Calculated properties

According to N12, tetragonal Ni5CuGa4 (P4/mmm) has a calculated band gap of 0.00 eV.
According to HSE12, orthorhombic La2YBiTe2 (Imm2) (-2.4% uniaxial strain parallel to [001]) has a calculated band gap of 0.00 eV.
According to WC, tetragonal TiVGe (I4/mmm) (+6.75% shear deformation between [100] and [001]) has a calculated band gap of 0.00 eV.
At the HSE06 level, tetragonal CrPt2Cd (P4/mmm) (+2.4% uniaxial strain parallel to [110]) shows a calculated band gap of 0.00 eV.
According to HSE06, Zr2CrMnCo2 (Cmcm) (+3% biaxial strain in the (100) plane) (remark: doubtful: it relaxed to a cell whose proportions differ from the given one's by over 8%) has a calculated band gap of 0.00 eV.
According to vdW-DF3-opt1, trigonal K2CuCoH6 (P-3m1) has a calculated band gap of 1.29 eV.
At the GW (G0W0@r²SCAN) level, rhombohedral Sc3GaO6 (R3) shows a calculated band gap of 6.64 eV.
At the HSE06+D3(BJ) level, C4H5BrN2O (P-1) (at 2 GPa) shows a calculated band gap of 4.78 eV.
At the revM06 level, triclinic ZnInGaSe3Te (P1) (+2.4% [100] uniaxial strain, lateral dimensions fixed) shows a calculated band gap of 3.36 eV.
At the PBEsol level, trigonal SrCaAg2AsP (P-3m1) ((0001) plane strained biaxially by +1.5%) shows a calculated band gap of 0.00 eV.
At the RS-DDH level, tetragonal MgTe (P4_2/mnm) (-1% uniaxial strain parallel to [100]) shows a calculated band gap of 3.58 eV. As measured, unstrained MgTe (phase not stated) has a band gap of 3.49 eV.
At the revTPSS level, Cd2WNbN4 (P-6m2) shows a calculated band gap of 0.00 eV.
According to PBEsol, orthorhombic NaAs3O4I2 (Amm2) (under an applied pressure of 2 GPa) has a calculated band gap of 0.57 eV.
At the HSE06 level, cubic NbCu3 (Pm-3m) shows a calculated band gap of 0.00 eV.
According to r²SCAN+D3(BJ), triclinic C14H14N4O6 (P-1) (under an applied pressure of 1.5 GPa) has a calculated band gap of 2.21 eV.
At the HSE06 level, BiNbO4 (I41/amd) shows a calculated band gap of 3.91 eV. Measurements on BiNbO4 (phase not stated) find a band gap of 3.5 eV.